Crystal & Symmetry & System & Functional & Result \\
\hline
monoclinic In4Ga2As3Sb3 & C2 & +2.4% axial strain along [001] at fixed cross-section & DFT-r2SCAN & mean NN distance 2.608 angstrom; minimum distance from Ga to its nearest neighbors 2.510 angstrom; longest Ga–neighbour distance in the first coordination sphere 2.689 angstrom \\
Ga4SSe2Te3 & - & sheet & DFT-PBE & mean NN distance 2.497 angstrom; geometric thickness (center to center of the outermost atoms) 6.613 angstrom; a 3.977 angstrom; lattice parameter b 7.021 angstrom; mean distance between the gallium site and the 6 closest atoms 2.886 angstrom \\
hexagonal Cu4Zn & P-6m2 & under +3.6% shear between [0001] and [11-20] & DFT-PBE & mean NN distance 2.545 angstrom; minimum distance from Zn to its nearest neighbors 2.587 angstrom; longest Zn–neighbour distance in the first coordination sphere 2.672 angstrom \\
tetragonal Ti2AgAl & P4/mmm & cell parameters taken from Ti2RuAl & DFT-PBE & mean NN distance 2.703 angstrom; mean distance between the silver site and the 8 closest atoms 2.732 angstrom \\
AlAsO4 & P3121 & +4.5% biaxial strain in the (0001) plane, other dimensions held & DFT-PBEsol & mean NN distance 1.707 angstrom; minimum distance from Al to its nearest neighbors 1.762 angstrom; longest Al–neighbour distance in the first coordination sphere 1.762 angstrom \\
SnSi5 & P3m1 & +2.4% biaxial strain in the (0001) plane, other dimensions held & DFT-r2SCAN & mean NN distance 2.412 angstrom; minimum distance from Si to its nearest neighbors 2.358 angstrom; longest Si–neighbour distance in the first coordination sphere 2.621 angstrom \\
K5NaTe3 & P-62m & on the lattice of K5NaSe3 & DFT-r2SCAN & mean NN distance 3.143 angstrom; avg. 1NN shell distance (Te site) 2.787 angstrom \\
hexagonal Cu3Sn & P63/mmc & -3% (0001) biaxial strain, out-of-plane dimension fixed & DFT (LDA) & mean NN distance 2.531 angstrom; minimum distance from Cu to its nearest neighbors 2.497 angstrom; longest Cu–neighbour distance in the first coordination sphere 2.772 angstrom \\
orthorhombic Ba3SrBi2 & Immm & +1.5% (010) biaxial strain, out-of-plane dimension fixed & DFT-PBE & mean NN distance 3.674 angstrom; minimum distance from Ba to its nearest neighbors 3.656 angstrom; longest Ba–neighbour distance in the first coordination sphere 4.711 angstrom \\
Ti2ZrMoSi4 & Pm & -3% uniaxial strain along [001], other dimensions held & DFT-PBE & mean NN distance 2.490 angstrom; minimum distance from Zr to its nearest neighbors 2.608 angstrom; longest Zr–neighbour distance in the first coordination sphere 2.804 angstrom \\
PdAuSn8 & C222 & +1.5% biaxial strain in the (001) plane, other dimensions held & DFT-PBEsol & mean NN distance 2.815 angstrom; minimum distance from Sn to its nearest neighbors 2.805 angstrom; longest Sn–neighbour distance in the first coordination sphere 3.097 angstrom \\
monoclinic Pd4Ni4Ge3Si5 & Pm & cell parameters taken from Co4Ni4Ge3Si5 & DFT-PBEsol & mean NN distance 2.268 angstrom; avg. 1NN shell distance (Pd site) 2.452 angstrom \\
orthorhombic ZnPbPSb & Pmm2 & cell parameters taken from ZnSnPSb & DFT-PBE & mean NN distance 2.513 angstrom; mean distance between the lead site and the 4 closest atoms 2.754 angstrom \\
PbSn4Te5 & I4/mmm & +3% uniaxial strain along [100], other dimensions held & DFT-PBEsol & mean NN distance 3.145 angstrom; minimum distance from Sn to its nearest neighbors 3.127 angstrom; longest Sn–neighbour distance in the first coordination sphere 3.211 angstrom \\
PbHgF3 & R3c & on the lattice of CaHgF3 & DFT-PBEsol & mean NN distance 2.382 angstrom; mean distance between the lead site and the 6 closest atoms 2.405 angstrom \\
orthorhombic Cs2Pt3S2Se2 & Fmm2 & +2% (001) biaxial strain, out-of-plane dimension fixed & DFT-PBEsol & mean NN distance 2.701 angstrom; minimum distance from Pt to its nearest neighbors 2.357 angstrom; longest Pt–neighbour distance in the first coordination sphere 2.470 angstrom \\